DFT results

## Al2O3 on In0.5Ga0.5As(110), O atom (bonded to 4 Al at 1.82 to 2.03 Å; 2.8 Å into the amorphous Al2O3 from the interface) in a stack
HSE06 ΔSCF results
remark: atoms' shifts narrowly missed their lab check; one small model of the interface; the alloy is an ordered stand-in
core-level shift (CLS) of O 1s from its mean binding energy at interior sites of the amorphous Al2O3: -0.01 eV

## Ru(0001) with a quarter monolayer of atomic oxygen adsorbed at hcp hollows in a (2×2) arrangement, O atom (bonded to H and C, and to Ru of the surface; donating an H bond to O) of intact adsorbed BuOH, adsorbed at a surface density of 0.99 × 10¹⁴ per cm²
RPBE ΔSCF on r2SCAN+rVV10 geometries results
remark: not checked against measurements
core-level O 1s binding-energy shift (relative to O bonded to H and C in gaseous BuOH, after adding the adsorbate-free surface's work function): -0.71 eV

## InGaZnO4 in the amorphous state, O atom (neighbours Ga at 1.83 Å (which has 4 O), Zn at 1.87 Å (4 O), Zn at 2.05 Å (5 O), Zn at 2.24 Å (5 O); 3.67 Å from the defect) at an O vacancy holding one H (charge -1; as H on metal; the missing O was bonded to 2 In and 1 Zn; nearest metals In at 2.0 Å, In at 2.1 Å, Zn at 2.4 Å, Ga at 2.8 Å and Ga at 2.9 Å)
r2SCAN ΔSCF results
remark: not checked against measurements; a learned potential made the glass; metals trap two of the electrons, and in HSE06 such forms are almost never as stable as charge +1; without the cell's charged background, about 0.2 eV higher per unit of positive charge
O 1s XPS binding energy shift vs. the mean over O atoms in the defect-free film: -0.20 eV

## clean C54 TiSi2(001) surface, O atom (bonded to Ru, and to Si and Ti of the surface; one of 2 alike) of intact adsorbed RuO4, adsorbed at a surface density of 0.64 × 10¹⁴ per cm²
RPBE ΔSCF on r2SCAN+rVV10 geometries results
remark: not checked against measurements; the thin slab distorts; the surface is metastable, as it has a lower form; partly dissociated, with a bond stretched by over 18%; at best metastable, as a reacted form is lower; a bond of the surface opens
O 1s BE shift (after adding the work function of the surface without adsorbates, reference: O attached to Ru in RuO4 vapor): -5.18 eV

## W(110)/monoclinic HfO2(010)/W(110) with an excess of 5.6 O atoms nm⁻², O atom (bonded to 4 Hf at 2.10 to 2.22 Å; 3.2 Å from the defect's centre; 4.3 Å into the monoclinic HfO2(010) from the electrode's outer plane) at interstitial O (1.5 Å into the monoclinic HfO2(010) from the electrode's outer plane) in a stack
LAK ΔSCF on r2SCAN geometries results
remark: atoms' shifts narrowly missed their lab check; one small model of the interface
O 1s core-level shift (CLS) referenced to the same atom in the defect-free cell: 0.12 eV

## SiO2/4H-SiC stack with (0001) and (000-1) interfaces, O atom (bonded to 1 C at 1.48 Å and 1 Si at 1.69 Å with an angle of 120°; 5.1 Å from the defect's centre; 0.6 Å into the amorphous SiO2 from the interface at the C face (000-1) of 4H-SiC) at an O vacancy (charge 0; 1.7 Å into the amorphous SiO2 from the interface at the C face (000-1) of 4H-SiC) in a stack
r2SCAN ΔSCF on HSE06 geometries results
remark: atoms' shifts narrowly missed their lab check; one small model of the interface
oxygen 1s binding energy minus its average over the interior of the amorphous SiO2 lacking the defect: -0.60 eV

## amorphous ternary oxide containing gallium and zinc in a mole ratio of 1 to 5, O atom (of those within 4 Å) whose 1s level changes most at interstitial H (charge -1)
HSE06 ΔSCF on r2SCAN geometries results
remark: not checked against measurements; a learned potential made the glass; without the cell's charged background, about 0.2 eV higher per unit of positive charge; some sites include a lasting rearrangement of the glass; most sites probably have a lower form
ΔEB(O 1s) relative to the O average in the defect-free film (mean of 8 sites): -0.33 eV
ΔBE(O 1s) relative to the O mean in the defect-free film (min of 8 sites): -1.02 eV
O 1s core-level shift (CLS) from the mean O 1s BE of the defect-free film, maximum across 8 sites: 0.79 eV

## hydroxylated α-cristobalite SiO2(101) (single silanols, 4.9 OH/nm²), O atom (in C3H11HfO6Ti; bonded to C and Ti; one of 2 alike) of the adsorbed product of the step Hf-O-H* + Ti(OMe)4 → Hf-O-Ti(OMe)3* + MeOH (earlier: HfCl4 binds at O-H and loses Cl as HCl, then H2O replaces the grafted group's Cl with OH, releasing HCl (three times)), adsorbed at a surface density of 0.61 × 10¹⁴ per cm²
r2SCAN ΔSCF on r2SCAN+rVV10 geometries results
remark: not checked against measurements; the product may have lower forms
core-level O 1s binding-energy shift (relative to O bonded to C and Ti in gaseous Ti(OMe)4): 0.66 eV
initial-state part of the O 1s shift (relative to O bonded to C and Ti in gaseous Ti(OMe)4): 1.23 eV
final-state (screening) part of the O 1s shift (relative to O bonded to C and Ti in gaseous Ti(OMe)4): -0.57 eV

## amorphous In-Zn oxide (In:Zn = 5:1), O atom (of a hydroxyl; neighbours In at 2.19 Å (which has 5 O), In at 2.24 Å (6 O), In at 2.32 Å (3 O); H at 1.008 Å; 1.01 Å from the defect) at interstitial H (charge -1; as a hydroxyl; nearest metals In at 2.4 Å, In at 2.6 Å, In at 2.6 Å, In at 2.9 Å and In at 3.0 Å)
r2SCAN ΔSCF results
remark: a learned potential made the glass; it may ionize in a larger cell; metals trap two of the electrons, and in HSE06 such forms are almost never as stable as charge +1; includes a lasting rearrangement of the glass; without the cell's charged background, about 0.2 eV higher per unit of positive charge
O 1s XPS binding energy shift vs. the mean over O atoms in the defect-free film: 1.40 eV

## (111) surface of iridium with 25% of its fcc hollows occupied by oxygen in a 2×2 superstructure, O atom (bonded to S, and to Ir of the surface; one of 2 alike) of intact adsorbed SO2, adsorbed at a surface density of 0.98 × 10¹⁴ per cm²
PBEsol ΔSCF on r2SCAN+rVV10 geometries results
remark: not checked against measurements; a bond of the surface opens
O 1s BE shift (after adding the work function of the surface without adsorbates, reference: O attached to S in SO2 vapor): -3.58 eV

## hexagonal lanthanum(III) oxide, interstitial H atom, charge +1, atom: O with 1 H at 0.98 Å and 6 La at 2.72 to 3.00 Å, 1.0 Å from the defect
HSE06 ΔSCF on r2SCAN geometries results
remark: such values missed their lab check
ΔEB(O 1s) relative to the same site in the perfect lattice: 2.99 eV
O 1s XPS chemical shift vs. the mean of all oxygen sites in the defect-free crystal: 2.73 eV

## SiO2 on the polar planes of GaN, O atom (bonded to 2 Si at 1.63 Å with an angle of 130°; 5.0 Å from the defect's centre; 4.4 Å into the amorphous SiO2 from the interface at the Ga face (0001) of GaN) at an O vacancy (charge 0; 3.6 Å into the amorphous SiO2 from the interface at the Ga face (0001) of GaN) in a stack
r2SCAN ΔSCF on HSE06 geometries results
remark: atoms' shifts narrowly missed their lab check; one small model of the interface
O 1s core-level shift (CLS) referenced to the same atom in the defect-free cell: -0.09 eV

## SiO2/Si(110) interface, O atom (bonded to 2 Si at 1.61 Å with an angle of 152°; 2.2 Å from the defect's centre; 2.2 Å into the amorphous SiO2 from the interface) at an O vacancy (charge 0; 0.2 Å into the amorphous SiO2 from the interface) in a stack
HSE06 ΔSCF results
remark: atoms' shifts narrowly missed their lab check; one small model of the interface
O 1s core-level shift (CLS) referenced to the same atom in the defect-free cell: -0.11 eV

## OH-terminated amorphous HfO2 (6.7 OH nm⁻²), O atom (bonded to H and C, and to Hf of the surface; donating an H bond to O) of intact adsorbed hexafluoroacetylacetone (enol), adsorbed at a surface density of 0.84 × 10¹⁴ per cm²
HSE06 ΔSCF on r2SCAN+rVV10 geometries results
remark: not checked against measurements; one small patch, and a learned potential made the glass; at best metastable, as a reacted form is lower; a bond of the surface opens
core-level O 1s binding-energy shift (relative to O bonded to H and C in gaseous Hhfac): -2.23 eV

## amorphous mixed oxide of indium, gallium and zinc in the atomic proportions 4:2:3, O atom (neighbours Ga at 1.94 Å (which has 4 O), In at 2.14 Å (5 O), In at 2.16 Å (6 O), In at 2.25 Å (6 O); 3.78 Å from the defect) at interstitial H (charge -1; as H on metal; nearest metals In at 1.9 Å, Ga at 2.0 Å, Ga at 2.1 Å, Ga at 2.8 Å and Zn at 3.4 Å)
r2SCAN ΔSCF results
remark: not checked against measurements; a learned potential made the glass; usually not the lowest form at this charge; without the cell's charged background, about 0.2 eV higher per unit of positive charge
O 1s XPS binding energy shift vs. the mean over O atoms in the defect-free film: -0.34 eV

## monoclinic zirconium oxide, W dopant on a Zr site, charge +2, atom: O with 1 W at 1.87 Å and 2 Zr at 2.23 to 2.29 Å, 1.9 Å from the defect
r2SCAN ΔSCF results
remark: such values missed their lab check
ΔEB(O 1s) relative to the same site in the perfect lattice: 1.31 eV
O 1s XPS chemical shift vs. the mean of all oxygen sites in the defect-free crystal: 1.09 eV
initial-state component of the oxygen 1s XPS chemical shift, referenced to the same crystallographic site in the defect-free host: 1.60 eV
final-state contribution to the O 1s core-level shift relative to the same site in the perfect crystal: -0.29 eV

## sapphire (aluminium oxide), F dopant on an O site adjacent to a C dopant on an Al site, charge 0, atom: O with 1 C at 1.52 Å and 3 Al at 1.95 to 2.10 Å, 1.5 Å from the defect
r2SCAN ΔSCF results
remark: such values missed their lab check
O 1s core-level shift relative to the perfect crystal: 0.81 eV
O 1s initial-state CLS vs. defect-free bulk: 1.30 eV
final-state term of the O 1s CLS (referenced to the defect-free bulk): -0.49 eV

## amorphous In-Ga-Zn oxide (In:Ga:Zn = 1:3:2), O atom (neighbours Ga at 1.88 Å (which has 5 O), Ga at 2.10 Å (5 O), In at 2.27 Å (6 O), In at 2.36 Å (4 O); 1.99 Å from the defect) at an O vacancy holding one H (charge -1; as H on metal; the missing O was bonded to 1 In, 1 Ga and 2 Zn; nearest metals Ga at 1.5 Å, Zn at 1.9 Å, Zn at 2.6 Å, In at 2.7 Å and Ga at 3.6 Å)
HSE06 ΔSCF on r2SCAN geometries results
remark: not checked against measurements; a learned potential made the glass; it may ionize in a larger cell; metals trap two of the electrons, and in HSE06 such forms are almost never as stable as charge +1; without the cell's charged background, about 0.2 eV higher per unit of positive charge
O 1s XPS binding energy shift vs. the mean over O atoms in the defect-free film: -1.21 eV

## amorphous HfO2 capped with amorphous La2O3, O atom (bonded to 4 Hf at 2.14 to 2.33 Å; 3.1 Å into the amorphous HfO2 from the interface) in a stack
r2SCAN ΔSCF on HSE06 geometries results
remark: atoms' shifts narrowly missed their lab check; one small model of the interface; includes this model's interface dipole
core-level shift (CLS) of O 1s from its mean binding energy at interior sites of the amorphous La2O3: 1.25 eV

## amorphous ternary oxide containing indium and zinc in a mole ratio of 1 to 5, O atom (of a hydroxyl; neighbours Zn at 2.02 Å (which has 4 O), Zn at 2.04 Å (4 O), Zn at 2.20 Å (5 O); H at 0.972 Å; 0.97 Å from the defect) at interstitial H (charge +1; as a hydroxyl; nearest metals Zn at 2.4 Å, Zn at 2.4 Å, Zn at 2.6 Å, Zn at 2.7 Å and Zn at 2.7 Å)
LAK ΔSCF on r2SCAN geometries results
remark: a learned potential made the glass; without the cell's charged background, about 0.2 eV higher per unit of positive charge
O 1s XPS binding energy shift vs. the mean over O atoms in the defect-free film: 2.01 eV

## orthorhombic HfO2(100) on amorphous SiO2, mean line of the regular O atoms inside the amorphous SiO2 in a stack
PBEsol ΔSCF on HSE06 geometries results
remark: one small model of the interface; includes this model's interface dipole
O 1s CLS (ref. mean BE inside o-HfO2): 1.77 eV

## nitrided SiO2 on Si0.75Ge0.25(110) strained to Si, O atom (bonded to 2 Si at 1.62 Å with an angle of 153°; 5.3 Å into the amorphous SiO2 from the interface) in a stack
r2SCAN ΔSCF on HSE06 geometries results
remark: atoms' shifts narrowly missed their lab check; one small model of the interface
core-level shift (CLS) of O 1s from its mean binding energy at interior sites of the amorphous SiO2: 0.02 eV

## GaN(0001) with an overlayer of Al2O3, O atom (bonded to 2 Al at 1.69 to 1.71 Å with an angle of 98°; 2.9 Å from the defect's centre; 5.1 Å into the amorphous Al2O3 from the interface at the Ga face (0001) of GaN) at an O vacancy (charge +2; 4.8 Å into the amorphous Al2O3 from the interface at the Ga face (0001) of GaN) in a stack
PBEsol ΔSCF on HSE06 geometries results
remark: atoms' shifts narrowly missed their lab check; one small model of the interface; the glass has partly ordered; includes a wider rearrangement of the stack
oxygen 1s binding energy minus its average over the interior of the amorphous Al2O3 lacking the defect: -1.29 eV
initial-state component of the O 1s binding-energy shift, referenced to the average peak position inside the pristine a-Al2O3: -1.14 eV
core-hole screening part of the oxygen 1s XPS peak shift from the mean position inside the defect-free amorphous Al2O3 layer: -0.15 eV

## amorphous ternary oxide containing indium and gallium in a mole ratio of 3 to 1, O atom (neighbours In at 2.04 Å (which has 5 O), In at 2.13 Å (6 O), In at 2.14 Å (6 O), Ga at 2.34 Å (4 O); 2.54 Å from the defect) at an O vacancy holding two H (charge 0; as two H on metals; the missing O was bonded to 1 In and 2 Ga; nearest metals Ga at 1.9 Å, Ga at 2.0 Å, In at 2.3 Å, In at 3.2 Å and Ga at 3.2 Å)
r2SCAN ΔSCF results
remark: not checked against measurements; a learned potential made the glass
O 1s XPS binding energy shift vs. the mean over O atoms in the defect-free film: -0.12 eV

## amorphous In-Zn oxide (In:Zn = 1:3), O atom (neighbours Zn at 1.96 Å (which has 4 O), Zn at 2.05 Å (4 O), In at 2.07 Å (5 O), Zn at 2.36 Å (5 O), Zn at 2.44 Å (5 O)), defect-free, quenched sample 2
LAK ΔSCF on r2SCAN geometries results
remark: not checked against measurements; a learned potential made the glass
O 1s XPS binding energy shift vs. the mean over O atoms in the defect-free film: 0.06 eV

## amorphous mixed oxide of indium, gallium and zinc in the atomic proportions 3:1:1, O atom (of those within 4 Å) whose 1s level changes most at an O vacancy (charge +2)
LAK ΔSCF on r2SCAN geometries results
remark: not checked against measurements; a learned potential made the glass; without the cell's charged background, about 0.2 eV higher per unit of positive charge; some sites aren't minima in HSE06; some sites include a lasting rearrangement of the glass
ΔEB(O 1s) relative to the O average in the defect-free film (mean of 16 sites): 0.45 eV
ΔBE(O 1s) relative to the O mean in the defect-free film (min of 16 sites): -0.34 eV
O 1s core-level shift (CLS) from the mean O 1s BE of the defect-free film, maximum across 16 sites: 1.04 eV
mean O 1s binding-energy shift of the 3 sites coordinated by 2 In and 1 Ga, referenced to the mean for O in the defect-free film: 0.61 eV
O 1s ⟨ΔEb⟩ over the 3 sites with bonds to 3 In (zero at the mean O binding energy of the film without defects): 0.18 eV

## amorphous mixed oxide of indium, gallium and zinc in the atomic proportions 3:1:2, O atom (neighbours Zn at 1.90 Å (which has 4 O), In at 2.11 Å (4 O), In at 2.17 Å (6 O), In at 2.29 Å (5 O); 2.57 Å from the defect) at an O vacancy holding two H (charge 0; as two H on metals; the missing O was bonded to 2 In and 1 Ga; nearest metals Ga at 1.8 Å, In at 2.1 Å, In at 2.4 Å, Ga at 3.4 Å and Zn at 3.5 Å)
HSE06 ΔSCF on r2SCAN geometries results
remark: not checked against measurements; a learned potential made the glass
O 1s XPS binding energy shift vs. the mean over O atoms in the defect-free film: -0.25 eV

## amorphous ternary oxide containing indium and gallium in a mole ratio of 1 to 2, O atom (of those within 4 Å) whose 1s level changes most at an O vacancy (charge +2)
r2SCAN ΔSCF results
remark: not checked against measurements; a learned potential made the glass; without the cell's charged background, about 0.2 eV higher per unit of positive charge; some sites include a lasting rearrangement of the glass
ΔEB(O 1s) relative to the O average in the defect-free film (mean of 8 sites): 0.47 eV
ΔBE(O 1s) relative to the O mean in the defect-free film (min of 8 sites): -0.50 eV
O 1s core-level shift (CLS) from the mean O 1s BE of the defect-free film, maximum across 8 sites: 1.10 eV
mean O 1s binding-energy shift of the 3 sites coordinated by 2 In and 2 Ga, referenced to the mean for O in the defect-free film: 0.47 eV
mean O 1s binding-energy shift of the 3 sites coordinated by 1 In and 2 Ga, referenced to the mean for O in the defect-free film: 0.58 eV

## bare Ge(100), with buckled dimers (p(2×2)), O atom (bonded to 2 Ge of the surface) of reacted N2O (split into N2 (with no bond to the surface) and O (on Ge)), coverage 0.78 per nm²
r2SCAN ΔSCF on r2SCAN+rVV10 geometries results
remark: not checked against measurements; other products may be lower
O 1s XPS chemical shift referenced to the O atom bonded to N in the free N2O molecule: -7.05 eV
initial-state term of ΔEB(O 1s) relative to O attached to N in N2O gas: -2.61 eV
O 1s BE shift due to final-state effects, referenced to O bound to N in N2O vapor: -4.44 eV

## amorphous SiO2 with an orthorhombic Hf0.5Zr0.5O2(100) overlayer, O atom (bonded to 2 Zr at 2.04 to 2.25 Å and 2 Hf at 2.24 to 2.28 Å; 2.3 Å from the defect's centre; 2.4 Å into the orthorhombic Hf0.5Zr0.5O2 from the interface) at an O vacancy (charge 0; 3.0 Å into the orthorhombic Hf0.5Zr0.5O2 from the interface) in a stack
PBEsol ΔSCF on HSE06 geometries results
remark: atoms' shifts narrowly missed their lab check; one small model of the interface; the alloy is an ordered stand-in
O 1s core-level shift (CLS) referenced to the same atom in the defect-free cell: 0.00 eV
initial-state contribution to the O 1s core-level shift relative to the same atom without the defect: 0.12 eV
final-state component of the O 1s CLS vs. the same atom in the defect-free cell: -0.12 eV

## amorphous InGaZnO4 capped with amorphous Al2O3, O atom (bonded to 1 Al at 1.82 Å and 2 Ga at 1.84 to 1.89 Å; 0.3 Å into the amorphous InGaZnO4 from the interface) in a stack
HSE06 ΔSCF results
remark: atoms' shifts narrowly missed their lab check; one small model of the interface
core-level shift (CLS) of O 1s from its mean binding energy at interior sites of the amorphous InGaZnO4: 0.02 eV

## Al0.25Ga0.75N(0001) with an overlayer of Al2O3, O atom (bonded to 3 Al at 1.86 to 1.91 Å; 2.4 Å from the defect's centre; 1.3 Å into the amorphous Al2O3 from the interface at the N face (000-1) of Al0.25Ga0.75N) at an O vacancy (charge +2; 3.2 Å into the amorphous Al2O3 from the interface at the N face (000-1) of Al0.25Ga0.75N) in a stack
PBEsol ΔSCF on HSE06 geometries results
remark: atoms' shifts narrowly missed their lab check; one small model of the interface; the glass has partly ordered; includes a wider rearrangement of the stack; atoms move off their sites; not converged with the cell's size
O 1s core-level shift (CLS) referenced to the same atom in the defect-free cell: 0.69 eV
initial-state contribution to the O 1s core-level shift relative to the same atom without the defect: 0.73 eV